DFT results

| Formula | Symmetry | System | Theory | Remark | Result | experiment |
|---|---|---|---|---|---|---|
| hexagonal GaHfSe₃ | P6₃/mmc, No. 194 | - | HSE | - | calculated E_gap 0.90 eV | - |
| NaLiRh5CuAu4In20 | Cm | (100) surface | RPBE | on the NaRhAuIn3 side of (100), C next to Rh, O to In and Na | dissociative adsorption barrier of gas-phase CO₂ (RPBE) 0.64 eV; RPBE activation energy for CO₂* dissociation 1.18 eV; transition-state energy E_TS for dissociative adsorption of CO₂ with the RPBE functional 0.64 eV; DFT-RPBE energy of side-by-side CO₂ dissociation products -0.58 eV | - |
| bronze-phase titanium dioxide | - | - | HSE | - | calculated E_gap 4.45 eV | band gap 3.0 eV (TiO2 (B), n-type) |
| monoclinic Al₄Ga₂Mg₂O₁₁ | C2/m, No. 12 | (512̄) surface plane | r²SCAN | - | surface formation energy 0.96 J/m² | - |
| trigonal hafnium molybdate | P3̄1c, No. 163 | (0001) surface plane | r²SCAN | - | surface formation energy 0.13 J/m² | - |
| hexagonal Ba₃S₇SnTi | P6₃, No. 173 | (112̄1) surface plane | r²SCAN | - | surface formation energy 0.52 J/m² | - |
| Sn3Nb4O16 | Immm | - | HSE | - | average volume per atom 12.3 A^3/atom | - |
| tetragonal Ge₃Ni₃Sm | I4/mmm, No. 139 | (116) surface plane, no spin | r²SCAN | - | surface formation energy 1.12 J/m² | - |